Calculated properties

r2SCAN-D4//PBE0-D3(BJ) predicts that the gas-phase reaction TiI4 → TiI3 + I (remark: not checked against measurements) has a reaction enthalpy at 298 K of 257.4 kJ/mol.